Q: What does PBEsol give for VRu3 (space group Pm-3m)?
A: The formation energy is -0.1 eV atom⁻¹.

Q: What does HSE12s give for LiAgIn2Se4 (space group I-4)?
A: The compression modulus is 40 GPa.

Task: estimate the PBEsol result for HfZrN$_{2}$ (space group #141).
Answer: electronic density of states near the Fermi level (within about 0.2 eV) 0.300 states/eV per atom, shear modulus (VRH average) 166.6 GPa, Hill-averaged Young's modulus 416.5 GPa, c$_{11}$ 620.3 GPa, c$_{12}$ 103.9 GPa and c$_{13}$ 110.5 GPa

Q: What does BEEF-vdW give for Ag$_{2}$SbAlSe$_{4}$ (space group #82) (remark: without LO-TO splitting)?
A: The highest Γ-point phonon frequency is 315 1/cm.

Q: What does PET-OMat-S (machine-learned potential) give for AlB$_{3}$N$_{4}$ (space group #115)?
A: The average volume per atom is 7 Å3/atom.

Task: estimate the PET-OMAD-S (machine-learned potential) result for In$_{2}$Al$_{2}$NAs$_{3}$ (space group #38).
Answer: average volume per atom 22 Å3/atom

Q: What does r2SCAN give for RhCu$_{3}$Ag (space group #8)?
A: The formation energy is 0.1 eV atom⁻¹.

Task: estimate the r²SCAN+D3(BJ)-ATM result for Zn$_{2}$VO$_{4}$ (space group #227).
Answer: formation energy -2.0 eV atom⁻¹

Task: estimate the HSE06 result for Ag$_{4}$Zn$_{2}$InGa (space group #65) (remark: without LO-TO splitting).
Answer: highest Γ-point phonon frequency 163 1/cm

Q: What does HSE06 give for Ti$_{2}$CSb (space group #166)?
A: The electronic density of states near the Fermi level (within about 0.2 eV) is 0.662 states/eV per atom and the avg. Fermi velocity v$_{F}$ is 4.719 10⁵ m/s.

Task: estimate the PET-OMat-S (machine-learned potential) result for ZrPtCoZn (space group #119).
Answer: compression modulus 156 GPa

Q: What does PET-OMat-S (machine-learned potential) give for Ru$_{4}$PtAl$_{5}$ (space group #123)?
A: The shear modulus (VRH average) is 93.26 GPa, the Hill-averaged Young's modulus is 241.0 GPa, the c$_{11}$ is 281.0 GPa, the c$_{12}$ is 157.9 GPa, the c$_{13}$ is 137.9 GPa and the c$_{33}$ is 307.2 GPa.

Task: estimate the HSE06 result for Al4BAs3Sb2 (space group Cm) (on the lattice of Ga4BAs3Sb2).
Answer: calculated E$_{g}$^dir 1.339 eV

Q: What does LC-ωPBE give for La2Y2O4TeSe (space group Amm2)?
A: The calculated energy gap is 7.3 eV.

Q: What does WC give for PdPtAg$_{10}$ (space group #12) (remark: doubtful: it includes the strain energy of another functional's geometry)?
A: The E$_{mix}$ (ref. PdAg$_{5}$ and PtAg$_{5}$, both Cmmm) is -1.865 meV per atom.

Task: estimate the LDA result for TiZr$_{2}$S$_{3}$Se$_{3}$ (space group #156).
Answer: formation energy -1.4 eV atom⁻¹